Simulation summary

Compound & Space group & Functional & Result \\
\hline
Sc$_2$RhIrGa$_4$ & Amm2 & r2SCAN & bulk modulus B$_0$ 128 GPa \\
CsCl-type ZrCu & - & r2SCAN & intraband plasma frequency 4.52 eV; square root of the mean-square Fermi velocity 5.12 ×10⁵ m/s; electrical resistivity times electron MFP 13.0 ×10⁻¹⁶ Ω m²; transport spin polarization P$_t$ -46 % \\